rhombohedral InAlPSb(112̄0) surface in R3m, 4.3 Å film
functional: PW91
ionization energy: 5.22 eV

monoclinic KNaAg₄S₃ in Cm
functional: r²SCAN
mass density: 5.018 g cm⁻³
mean nearest-neighbour (NN) spacing: 2.630 Å
unit-cell edge length a: 16.95 Å
unit cell dimension b: 4.228 Å
c lattice constant: 11.45 Å
β angle of the conventional unit cell: 107.8 degrees

orthorhombic Ta₂W₃Ge₂Si₈ in Fmm2, Ga substituting for Ge (GaGe), 25% Ga
functional: WC
density of states within about 0.4 eV of the Fermi energy: 0.260 states/eV per atom

orthorhombic Sc₆InAlN₈ in Pmmm, neutral Sc vacancy (VSc) (site 3 of 3), 32-atom cell
functional: GGA-PBE
largest single-site spin moment (m_max): 0.090 μB

InAl2N3 in Cmc21
functional: MACE-MPA-0 (machine-learned potential)
shear modulus (VRH average): 83.84 GPa
isotropic Young's modulus in the Voigt–Reuss–Hill (VRH) scheme: 215.6 GPa
Poisson's ratio νH in the Hill approximation: 0.286
empirical-model Hv: 12.66 GPa
longitudinal acoustic velocity (polycrystalline average): 7.654 km/s
aggregate shear-wave velocity VS: 4.191 km/s

monoclinic In₂Al₆As₅N₃ in Pm
functional: PET-MAD-S 1.6 (machine-learned potential)
bulk modulus B0: 93 GPa

cubic V₆HgGe in Pm3̄
functional: revPBE
calculated E_gap: 0.00 eV

monoclinic Hg₂Al₃InSe₈ in C2
functional: PW91
orientationally averaged effective hole mass (harmonic average): 0.378 m_e
HgIn₂Se₄–HgAl₂Se₄ mixing energy (I4̄ endmembers as reference): 2.952 meV/atom

Al (aluminum), slab cut parallel to the (311) plane, about 11 Å thick, with In for the outermost Al
functional: GGA-PBEsol
remark: doubtful
vacuum work function: 4.01 eV

monoclinic ScAl₂In₃N₆(010) surface in C2/m, 14.1 Å film
functional: GGA-PBEsol
vacuum work function: 4.76 eV

trigonal Ge₇Si in P3m1, B substituting for Si (BSi), 1 in 4
functional: GGA-PBEsol
remark: doubtful
substitution energy: 0.90 eV

hexagonal gadolinium oxide(0001) surface in P3̄m1, 11.9 Å film
functional: GGA-PBE
calculated E_gap: 2.94 eV
experiment: bulk Gd2O3 (Ia-3): band gap = 5.6 eV